Computed values

Task: estimate the r2SCAN on HSE06 geometries result for an interstitial Be atom (Be_i) in c-Si (charge +1, spin 1/2, about D3d symmetry, nucleus: Si with 4 Si at 2.35 to 2.36 Å, 3.56 Å from the atom with the most spin, mean of 2 alike).
Answer: integrated spin magnetization in the atom's Voronoi volume 0.011 electrons

Q: What does HSE give for a C–Hf defect pair (CN–HfAl) in wurtzite AlN (charge -1, spin 1/2, about Cs symmetry, nucleus: Al with 4 N at 1.85 to 1.90 Å, 5.32 Å from the atom with the most spin, mean of 2 alike)?
A: The integrated spin magnetization in the atom's Voronoi volume is 0.007 electrons, the PAW-sphere s spin population of the atom is 0.003 electrons, the l = 1 component of the spin population in the atom's PAW sphere is 0.002 electrons and the integrated d spin density inside the atomic PAW sphere is 0.001 electrons.